{"compound": "Cd₂MgS₃", "space_group": "P3m1, trigonal", "system": "biaxially strained by +2.4% in the (0001) plane", "method": "PET-OMAD-S (machine-learned potential)", "average κL at 300 K [W/mK]": 10.46, "κL perpendicular to c at 300 K [W/mK]": 12.01, "lattice thermal conductivity κL along c at 300 K [W/mK]": 7.383, "average lattice thermal conductivity of the isotopically pure crystal at 300 K [W/mK]": 10.79}
{"compound": "VZr2", "space_group": "P6/mmm", "method": "DFT-PBEsol", "elastic stiffness coefficient c12 [GPa]": 91.52, "elastic stiffness coefficient c13 [GPa]": 46.73, "elastic stiffness coefficient c33 [GPa]": 237.8, "elastic stiffness coefficient c44 [GPa]": 21.36, "maximum spin magnetic moment on a single atom [μB]": 1.371, "Poisson's ratio (Voigt–Reuss–Hill average)": 0.334}